crystal  symmetry  theory  θ_D from the mean sound velocity [K]
monoclinic Sc5SbSe5  C2/m, monoclinic  DFT-PBEsol  351.9